Simulation summary

Compound  Case  Functional  Remark  Ge–Cl bond length [angstrom]  Shortest Ge–Si bond [angstrom]  Largest bond length d(Ge–Si) [angstrom]  Ge–Ge bond length [angstrom]
chlorine-passivated Si<sub>0.5</sub>Ge<sub>0.5</sub>(100)-2×1 surface (one Cl on each dimer atom)  surface Ge atom (bonded to Cl, 2 Si and Ge; 2.1 Å below the surface's top heavy atom; one of 2 alike)  r²SCAN+rVV10  one random arrangement of the alloy  2.16  2.41  2.46  2.44